First-principles data

- barium strontium telluride BaSrTe2 (space group No. 166): r²SCAN+rVV10 and r²SCAN hole polaron mass 0.86 m_e
- barium strontium bismuth oxide BaSr3Bi2O (space group No. 107): r²SCAN+rVV10 and r²SCAN hole polaron mass 0.39 m_e
- MgSnN2 (magnesium tin nitride) (space group No. 122): DFT (r2SCAN) hole polaron mass 1.9 m_e
- copper scandium aluminum oxide Cu2ScAlO4 (space group No. 164): DFT (r2SCAN) hole polaron mass 7.0 m_e
- barium calcium selenide Ba2CaSe3 (space group No. 164): r²SCAN+rVV10 and r²SCAN hole polaron mass 0.97 m_e
- rhombohedral calcium uranate: DFT (r2SCAN) hole polaron mass 4.0 m_e
- zinc indium selenide Zn3In2Se6 (space group No. 146): r²SCAN+rVV10 and r²SCAN hole polaron mass 0.81 m_e
- zinc tin sulfide Zn2SnS4 (space group No. 121): DFT (r2SCAN) hole polaron mass 1.2 m_e
- Zr2Pt2AlBi (space group I-42d): DFT (r2SCAN) hole polaron mass 2.0 m_e
- Cu2MgSiTe3S (space group Cm): r²SCAN+rVV10 and r²SCAN hole polaron mass 0.54 m_e
- CsTe2O6 (space group No. 166): DFT (r2SCAN) hole polaron mass 1.4 m_e
- 3R-ScAgO2: DFT (r2SCAN) hole polaron mass 1.5 m_e
- SnMg2SiP4 (space group No. 82): DFT (r2SCAN) hole polaron mass 0.83 m_e
- TaCu3Se3S (space group No. 160): DFT (r2SCAN) hole polaron mass 0.86 m_e
- layered LiRhO2 (space group R-3m): DFT (r2SCAN) hole polaron mass 7.4 m_e
- MgCu2GeTe4 (space group No. 121): r²SCAN+rVV10 and r²SCAN hole polaron mass 0.52 m_e
- copper gallium aluminum selenide Cu3GaAl2Se6 (space group No. 5): DFT (r2SCAN) hole polaron mass 0.74 m_e
- AgLa3SiS7 (space group No. 173): DFT (r2SCAN) hole polaron mass 2.7 m_e
- Na4SnO3 (space group Cc): DFT (r2SCAN) hole polaron mass 7.7 m_e
- Sr2InGaS5 (space group Cmc21): DFT (r2SCAN) hole polaron mass 3.4 m_e
- CdMgTeSe (space group No. 9): r²SCAN+rVV10 and r²SCAN hole polaron mass 0.70 m_e
- antimonselite (antimony selenide): r²SCAN+rVV10 and r²SCAN hole polaron mass 1.1 m_e
- magnesium platinum oxide MgPtO3 (space group No. 161): DFT (r2SCAN) hole polaron mass 2.3 m_e
- Ca5Si2N6 (space group No. 15): DFT (r2SCAN) hole polaron mass 3.2 m_e